Compound	Space group	Theory	Calculated excess of the least direct gap over the band gap by G0W0, before the exciton [eV]
AsS2	No. 4	G0W0 from r2SCAN	0.00